First-principles data

At the r2SCAN and r2SCAN+rVV10 level, BaCa2P2 (P-3m1) shows an εs of 14. According to r²SCAN, ordered In₀.₅Ga₀.₅N (No. 26) has an εs of 12. At the r²SCAN level, nowackiite (Cu₆Zn₃As₄S₁₂) shows an εs of 12. According to r²SCAN, melilite-type Na₂LiBe₂F₇ has an εs of 6. At the r2SCAN and r2SCAN+rVV10 level, Bi2 Se2 Te1 (No. 160) shows an εs of 61. At the r²SCAN level, H3 O6 P2 Rb1 (No. 2) shows an εs of 8. At the r2SCAN+U and HSE06 level, In1 Mo1 O6 Sr2 (No. 14) shows an εs of 22. According to r2SCAN and r2SCAN+rVV10, Mg2TeS (P3m1) has an εs of 7. According to r²SCAN, Ca1 O12 Pt2 Sr7 (No. 155) has an εs of 13. At the r2SCAN+U and HSE06 level, Ca1 Ni1 O7 P2 (No. 2) shows an εs of 8. According to r²SCAN, Ca2 Nb2 O7 (No. 2) has an εs of 10. In the lab, Ca2 Nb2 O7 (P21) shows a static permittivity of 45 (298 K, approximate, at 50 MHz). According to r2SCAN and r2SCAN+rVV10, hexagonal ZnIn₂S₄ (No. 164) has an εs of 10. At the r²SCAN level, Na5 O10 P3 (No. 15) shows an εs of 7. According to r²SCAN, Ag1 Bi1 O6 Y2 (No. 146) has an εs of 14. At the r²SCAN level, Ba2 O6 Sr1 W1 (No. 12) shows an εs of 25. At the r²SCAN level, N3 W1 Y1 (No. 161) shows an εs of 64. According to r²SCAN, H5 K3 Pd1 (No. 127) has an εs of 8. According to r²SCAN, baddeleyite-type NbON (P21/c) has an εs of 30. According to r2SCAN and HSE06, Sr3Fe3N5 (P-1) has an εs of 18. At the r²SCAN level, In1 La3 S6 (No. 18) shows an εs of 19. According to r2SCAN+U and HSE06, MgMnGe2O6 (C2/c) has an εs of 9. At the r²SCAN level, double perovskite Ca₂GaTaO₆ shows an εs of 24. Measurements on Ca2GaTaO6 (complex perovskite) find a static permittivity of 25 (at microwave frequency). At the r2SCAN and r2SCAN+rVV10 level, YBr3 (R-3) shows an εs of 6. According to r²SCAN, B1 Cu2 In1 Se4 (No. 82) has an εs of 12.